Simulation summary

gallium zinc oxide (amorphous, 2 Ga per 1 Zn), Ga atom (bonded to 4 O; 3.07 Å from the defect) at an O vacancy (charge 0; the missing O was bonded to 2 Ga and 1 Zn; nearest metals Ga at 1.4 Å, Ga at 1.5 Å, Zn at 2.1 Å, Zn at 3.1 Å and Ga at 3.1 Å) / LAK on r2SCAN geometries (remark: such values missed their lab check; a learned potential made the glass) / C_Q (e²qQ/h) of ⁷¹Ga -11.2 MHz
amorphous Ga2O3, Ga atom (bonded to 4 O at 1.80 to 1.95 Å), defect-free, quenched sample 8 / r2SCAN (remark: such values missed their lab check; a learned potential made the glass) / C_Q (e²qQ/h) of ⁷¹Ga 24.3 MHz / quadrupole asymmetry parameter η 0.34
gallium zinc oxide (amorphous, 5 Ga per 1 Zn), Ga atom (bonded to 4 O; 3.01 Å from the defect) at interstitial H (charge -1; as a hydroxyl; nearest metals Ga at 2.4 Å, Ga at 2.5 Å, Ga at 2.9 Å, Ga at 3.0 Å and Ga at 3.2 Å) / HSE06 on r2SCAN geometries (remark: such values missed their lab check; a learned potential made the glass; metals trap two of the electrons; includes a lasting rearrangement of the glass; the sign means little, as η is near 1) / C_Q (e²qQ/h) of ⁷¹Ga 3.6 MHz
indium gallium oxide (amorphous, 1 In per 5 Ga), Ga atom (bonded to 4 O; 2.61 Å from the defect) at interstitial H (charge -1; as a hydroxyl; nearest metals In at 2.5 Å, Ga at 2.6 Å, Ga at 2.6 Å, In at 3.0 Å and Ga at 3.2 Å) / LAK on r2SCAN geometries (remark: such values missed their lab check; a learned potential made the glass; metals trap two of the electrons, and in HSE06 such forms are almost never as stable as charge +1) / C_Q (e²qQ/h) of ⁷¹Ga 25.1 MHz